{"compound": "Sn2Ge3SSe4", "space_group": "R3m", "method": "HSE", "formation energy from the elements [eV/atom]": -0.25}
{"compound": "AlAsO4", "space_group": "P2/c", "method": "GGA-PBEsol", "formation energy from the elements [eV/atom]": -2.03, "experiment": "AlAsO4 (P3121): formation enthalpy -1431.1 kJ/mol (298.15 K)"}
{"compound": "MgRh2NiC", "space_group": "P4/mmm", "method": "MS1", "formation energy from the elements [eV/atom]": -0.19}
{"compound": "Au2SnSSe2", "space_group": "Cmc21", "method": "PET-MAD-S 1.6 (machine-learned potential)", "remark": "doubtful: it relaxed to a cell whose proportions differ from the given one's by over 8%", "formation energy from the elements [eV/atom]": -0.19}
{"compound": "InSiTe2S", "space_group": "C2", "method": "rVV10", "formation energy from the elements [eV/atom]": -0.34}
{"compound": "Sr2AlNbO6", "space_group": "I4/m", "method": "HSE", "remark": "doubtful", "formation energy from the elements [eV/atom]": -3.10}
{"compound": "Ca3Mg2Cu2As4", "space_group": "P-3m1", "method": "GGA-PBEsol", "formation energy from the elements [eV/atom]": -0.87}
{"compound": "MgPd5As", "space_group": "P4/mmm", "method": "AM05", "formation energy from the elements [eV/atom]": -0.47}